According to r2SCAN, LuScCoSi2 [C2/m, no. 12] has an electrons per atom (filled shells, Co 3d) of 8.0, a band centre from the Fermi level (filled shells, Co 3d) of -1.99 eV, an electrons per atom (filled shells, Si 3p) of 3.1 and a band centre from the Fermi level (filled shells, Si 3p) of -3.21 eV.
At the r2SCAN level, Ra2Cr2OSe2F2 [I4/mmm, no. 139] shows a states at Fermi level with spin-orbit coupling of 0.11 per eV per atom.